r²SCAN+rVV10 run on hexagonal V₂AlC(0001) grown on hexagonal WSe₂(0001) (remark: this method failed a lab check: work of separation) finished: work of separation = 1.51 J/m²
r²SCAN+rVV10 run on P-6m2 GaSe(0001) on Pm-3m SrTiO3(100) finished: work of separation = 0.33 J/m², shortest distance across = 3.16 Å, interface dipole = -0.13 eV
r2SCAN run on ZrSi₂ deposited on Si(001), with segregated Er finished: interface energy = 0.42 J/m²
r2SCAN run on Fe₃Bi gate electrode on Al₂O₃ (remark: a learned potential made the glass; this method failed a lab check: effective work function on HfO₂) finished: effective work function = 4.418 eV
r²SCAN+rVV10 run on cubic SrF₂(111) grown on hexagonal Sc₂O₂S(0001) finished: work of separation = 0.49 J/m², shortest distance across = 2.06 Å, interface dipole = -0.93 eV
r²SCAN+rVV10 run on Pb(001) on Nb2O5(111) (B-type pentoxide structure) (remark: this method failed a lab check: a work of adhesion's change between two substrates) finished: work of separation = 0.42 J/m², work of adhesion (at most twice the metal's surface energy) = 0.42 J/m², contact angle = 95 degrees
r2SCAN run on TiSi on Si(111), with segregated In finished: interface energy = 1.43 J/m²
r2SCAN run on Be-for-Ga/In substitution at the TiN(001)/In₀.₅Ga₀.₅As(001) heterointerface, 1.44×10¹⁴ cm⁻² (remark: an idealized interface; this method failed its lab check on Si and Ge) finished: energy relative to the main interface site (in place of In, in the interior of In0.5Ga0.5As) = 0.42 eV, energy relative to the main interface site (in place of Ga, in the interior of In0.5Ga0.5As) = 0.35 eV, energy relative to the main interface site (in place of Ga, in the sixth atomic layer of In0.5Ga0.5As) = 0.24 eV, energy relative to the main interface site (in place of Ga, in the fourth atomic layer of In0.5Ga0.5As) = 0.06 eV, energy relative to the main interface site (in place of In, in the fourth atomic layer of In0.5Ga0.5As) = 0.00 eV, energy relative to the main interface site (in place of Ga, in the second atomic layer of In0.5Ga0.5As) = 0.09 eV